Computed values

TlBiO2 [Pmm2] by HSE06 with spin-orbit coupling → valley splitting at the valence band maximum (HSE06) 21 meV, direct–fundamental bandgap difference ΔEg in HSE06 with SOC 0.18 eV
Sr2NiCu3Ga2 [R3m] by r2SCAN+rVV10 → magnetic moment 0.0 μB per atom
BaNi2S2 [I4/mmm] by r2SCAN → fraction of incident solar radiation absorbed by a flat surface 67 %, luminous transmittance in daylight (200 nm film) 0.0 %
Zr3RuRhSb3 [P3m1] by the learned potential PET-MAD, at its own relaxed structure and not DFT's → mean atomic volume of the MLFF-optimized structure 22.39 A^3/atom, formation energy from a machine learning potential at its own optimized geometries -0.833 eV/atom, MLIP energy above competing phases (MLIP-relaxed structures) 54 meV per atom
CaMg2Pd2 [I4/mmm, no. 139] by r2SCAN → E_f -0.6 eV/atom
LaAgGeS4 [Ama2] by r2SCAN+rVV10 → mass per unit volume 4.66 g/cc, formation energy with respect to competing phases 8 meV per atom, E_coh 4.55 eV/atom
Ba2Tl3Ga [P21/m, no. 11] by r2SCAN → magnetic moment 0.0 μB per atom
ThBiPo [P4/nmm, no. 129] by r2SCAN+rVV10 → magnetic moment 0.0 μB per atom